rev-vdW-DF2 run on isolated Bi adatom on the clean p(2×2) buckled-dimer Si(100) surface, unreacted on the surface (remark: the same calculation in r2SCAN+rVV10 missed its lab check) finished: energy required to remove the adatom from the surface to vacuum as a free atom = 2.75 eV
RPBE run on single In adatom on bare CoSi2(111), ending in a Si-Co-Si trilayer, unreacted on the surface (remark: the same calculation in r2SCAN+rVV10 missed its lab check) finished: energy required to remove the adatom from the surface to vacuum as a free atom = 2.67 eV
r2SCAN+rVV10 run on individual Mg adatom on the TiN(111) slab whose next-layer N sites are saturated with adsorbed NH, unreacted on the surface (remark: this method missed its lab check; an idealized termination) finished: energy required to remove the adatom from the surface to vacuum as a free atom = 1.67 eV
rev-vdW-DF2 run on lone Bi ad-atom directly on GaN(10-10), with no layer in between, unreacted on the surface (remark: the same calculation in r2SCAN+rVV10 missed its lab check) finished: energy required to remove the adatom from the surface to vacuum as a free atom = 2.27 eV